Simulation summary

| Crystal | Space group | Case | Functional | Remark | Result |
|---|---|---|---|---|---|
| IrMn3N | Pm-3m | - | r²SCAN | doubtful | density of states within about 0.2 eV of the Fermi level 1.266 states/eV per atom |
| DyPtBi | F-43m | -0.75% biaxial strain in the (001) plane | GGA-PBE | doubtful: the result may have an error that comes from the set-up or the analysis | density of states within about 0.2 eV of the Fermi level 2.682 states/eV per atom; mean Fermi velocity 0.572 10⁵ m/s; spin polarisation near the Fermi level -91.43 % |
| PdCuAuSn | F-43m | at 5 GPa | LDA | - | density of states within about 0.2 eV of the Fermi level 0.372 states/eV per atom; mean Fermi velocity 8.876 10⁵ m/s |
| fluorite-type CoSi2 | - | pressurized to 6 GPa | GGA-PBEsol | - | density of states within about 0.2 eV of the Fermi level 0.328 states/eV per atom; mean Fermi velocity 7.720 10⁵ m/s |
| Ge2PbSi | P-4m2 | +0.5% equibiaxial strain in (001) | rSCAN | - | density of states within about 0.2 eV of the Fermi level 0.051 states/eV per atom |
| Al2Ni | C2/m | biaxially strained by -2.25% in the (001) plane, cell otherwise fixed | GGA-PBE | - | density of states within about 0.2 eV of the Fermi level 0.332 states/eV per atom |
| rock-salt NSc | - | pressurized to 10 GPa | GGA-PBEsol | - | density of states within about 0.2 eV of the Fermi level 0.035 states/eV per atom |
| Zn4ZrSb2As2 | P4/mmm | +1.5% biaxial strain in the (001) plane | GGA-PBE | - | density of states within about 0.2 eV of the Fermi level 0.308 states/eV per atom; mean in-plane stress, positive in tension 1.502 GPa |